Calculated properties

* D019 trititanium aluminide, Re$_{Al}$ center, 1 in every 6 substituted: r²SCAN substitution energy 1.45 eV
* SrAl$_2$Te$_4$ [P4/nbm], Pb$_{Al}$ center (site 2 of 2), 1 in every 8 substituted: LAK theoretical max. energy gap near E$_F$ 1.519 eV, theoretical highest occupied to lowest unoccupied eigenvalue gap 0.000 eV